Computed values

Within transition-state theory on r²SCAN+rVV10, HfCl4 adsorbed on a full inhibitor layer of aniline (bound by aniline + NH2* → C6H6N* + NH3; 3.8 per nm²) on aminated m-HfO2(001) (3.8 μ-NH2 and 3.8 μ-OH per nm²) (surface cell area 1.06 nm²) (remark: not checked against measurements; the slab has a lower form; with estimated vibrations) is found to have an activation energy for molecular desorption from the Arrhenius equation at 250 °C of 0.86 eV, a log10 of the prefactor of molecular desorption in s⁻¹ at 250 °C of 17.8, a decadic logarithm of the molecular desorption rate constant in s⁻¹ at 150 °C of 7.5, a decadic logarithm of the molecular desorption rate constant in s⁻¹ at 250 °C of 9.5 and a decadic logarithm of the molecular desorption rate constant in s⁻¹ at 350 °C of 10.8.

The reaction Ru(EtCp)2 → C14H17Ru* + H* (by C-H scission; Ru(EtCp)2 = bis(ethylcyclopentadienyl)ruthenium) at a full inhibitor layer of pyridine (bound by pyridine → C5H4N* + H*; 2.0 per nm²), less one molecule per cell, on amorphous MoO3 with 4.1 OH per nm² (a model of molybdenum's native oxide) (1.46 nm² cell) was studied in r²SCAN+rVV10 (remark: an unconfirmed saddle; its electronic state is in doubt; one patch of a glass that a learned potential made), where its Bader atomic charge of the Mo atom taking part in the reaction, at the transition state equals 2.47 e, its Bader atomic charge of the O atom taking part in the reaction, at the transition state equals -1.17 e, its Bader atomic charge of the C atom taking part in the reaction, at the transition state equals -0.50 e and its Bader atomic charge of the H atom taking part in the reaction, at the transition state equals 0.46 e.

The reaction MoO2Cl2 → MoO2Cl* + Cl* at a full inhibitor layer of butanoic acid (bound by nPrCOOH → C4H7O2* + ½ H2; 5.6 per nm²) on clean TiN(100) (surface cell area 1.78 nm²) was studied in rev-vdW-DF2//r²SCAN+rVV10 (remark: not checked against measurements; from a constrained structure, not a true saddle; its electronic state is in doubt; the adsorbed precursor is ionized, so this holds only at about one per cell), where its activation barrier from the adsorbed state equals 3.37 eV.

Within transition-state theory on r²SCAN+rVV10, tricarbonyl(trimethylenemethane)ruthenium adsorbed on a full inhibitor layer of butyltrihydroxysilane (bound by Si(nBu)(OH)3 → SiC4H11O3* + ½ H2; 5.1 per nm²) on clean ruthenium (0001) surface (1.57 nm² supercell, gas pressure 10 Pa) (remark: not checked against measurements; with estimated vibrations) is found to have a log10 θ_eq of the intact molecule at 250 °C, neglecting reactions of -10.5.